According to r²SCAN+rVV10, HgAg₂SiTe₂Se₂ [Fmm2] has an energy spacing of the two uppermost valence bands of 0.57 eV.
At the r2SCAN level, Cs₂SrSe₂O₆ [R3̄m] shows an energy spacing of the two uppermost valence bands of 0.07 eV.
At the r2SCAN level, NbYCa₂O₆ [Pc] shows an energy spacing of the two uppermost valence bands of 0.00 eV.
At the r²SCAN+rVV10 level, C₁₀H₁₀BaO₈S₂ [C2/c] shows an energy spacing of the two uppermost valence bands of 0.00 eV.
At the r²SCAN+rVV10 level, La₂SeS₂ [Immm] shows an energy spacing of the two uppermost valence bands of 0.12 eV.
At the r²SCAN+rVV10 level, C26H27NO4 [P1] shows an energy spacing of the two uppermost valence bands of 0.08 eV.
According to r2SCAN, Ti₂Y₂SiO₉ [C2/m] has an energy spacing of the two uppermost valence bands of 0.00 eV.
At the r2SCAN level, TlSrRhF6 [Imma] shows an energy spacing of the two uppermost valence bands of 0.06 eV.
At the r2SCAN level, AgNbAs₂O₈ [P3̄m1] shows an energy spacing of the two uppermost valence bands of 0.00 eV.
At the r²SCAN+rVV10 level, ZrAc₃K₃S₈ [R3̄m] shows an energy spacing of the two uppermost valence bands of 0.00 eV.
According to r²SCAN+rVV10, KCsTe [P4/nmm] has an energy spacing of the two uppermost valence bands of 0.00 eV.
At the r²SCAN+rVV10 level, AgPSe₄ [P1̄] shows an energy spacing of the two uppermost valence bands of 0.23 eV.
At the r2SCAN level, RaMg₂As₂O₈ [R3̄] shows an energy spacing of the two uppermost valence bands of 0.00 eV.
At the r2SCAN level, BiLa₃O₇ [Cmcm] shows an energy spacing of the two uppermost valence bands of 0.00 eV.
According to r2SCAN, K2Zn5As4 [Cmcm] has an energy spacing of the two uppermost valence bands of 0.00 eV.
According to r²SCAN+rVV10, Cs2Ag2BaCl6 [C2/m] has an energy spacing of the two uppermost valence bands of 0.09 eV.
According to r2SCAN, ZrInKF₆ [P3̄1c] has an energy spacing of the two uppermost valence bands of 0.43 eV.
According to r2SCAN, ZnSr₂Ge₂O₇ [P4̄2₁m] has an energy spacing of the two uppermost valence bands of 0.00 eV.
According to r²SCAN+rVV10, K6AtCl5 [C2/m] has an energy spacing of the two uppermost valence bands of 0.00 eV.
At the r2SCAN level, InGe₂TaO₈ [I4̄m2] shows an energy spacing of the two uppermost valence bands of 0.05 eV.
At the r²SCAN+rVV10 level, ordered Cs₀.₅Rb₀.₅TlBr₂ [P2/m] shows an energy spacing of the two uppermost valence bands of 0.28 eV.
According to r²SCAN+rVV10, C14H14CdN2O5S2 [C2/c] has an energy spacing of the two uppermost valence bands of 0.00 eV.
According to r²SCAN+rVV10, In3SeBr7 [P3m1] has an energy spacing of the two uppermost valence bands of 0.00 eV.
At the r2SCAN level, Mg₄CN₄ [Pnma] shows an energy spacing of the two uppermost valence bands of 0.00 eV.
According to r2SCAN, Ba₂GeO₄ [P2₁/c] has an energy spacing of the two uppermost valence bands of 0.00 eV.
According to r2SCAN, BiIr₂Hf₂Sb [Pm] has an energy spacing of the two uppermost valence bands of 0.00 eV.
According to r²SCAN+rVV10, Li2TlInTe4 [I-4] has an energy spacing of the two uppermost valence bands of 0.01 eV.
According to r²SCAN+rVV10, Cd₂SrSb₂ [P3̄m1] has an energy spacing of the two uppermost valence bands of 0.00 eV.
At the r2SCAN level, GaLi₃Rb₂S₄ [Ibam] shows an energy spacing of the two uppermost valence bands of 0.11 eV.
According to r²SCAN+rVV10, CaAgNa₂Br₅ [Cmc2₁] has an energy spacing of the two uppermost valence bands of 0.00 eV.
According to r²SCAN+rVV10, Ba₃Se₂S [C2/c] has an energy spacing of the two uppermost valence bands of 0.00 eV.
According to r2SCAN, Ga₂K₂As₂O [C2/m] has an energy spacing of the two uppermost valence bands of 0.01 eV.